r2SCAN with a full core hole predicts that an O atom (of a hydroxyl; neighbours In at 2.14 Å (which has 6 O), In at 2.25 Å (6 O), In at 2.30 Å (6 O); H at 0.989 Å; 0.99 Å from the defect) at interstitial H (charge +1; as a hydroxyl; nearest metals In at 2.4 Å, In at 2.6 Å, In at 2.7 Å, In at 2.8 Å and In at 3.1 Å) in amorphous 10:1:1 indium-gallium-zinc oxide (broadening of 1 eV, energy axis shifted so the ZnO peak matches experiment) (remark: not checked against measurements; a learned potential made the glass) has an O K-edge absorption cross section at the 1st of 3 peaks of 1.12 Mb, a X-ray absorption cross-section σ at the 2nd of 3 O K-edge peaks of 0.97 Mb and an absolute height of the 3rd of 3 oxygen K-edge absorption peaks of 0.83 Mb. RPBE on r2SCAN geometries gives Cr in an interstitial position in hexagonal Ti3SiC2 (space group No. 194) (remark: not checked against measurements) a solution energy of Cr relative to bulk Cr of 1.88 eV.